1. Sr3PbNiO6 in R-3c: r2SCAN+U shifted to the HSE06 gap real part of the refractive index at 589 nm with the electric field perpendicular to c 2.11, index of refraction for c-polarized light (589 nm) 2.29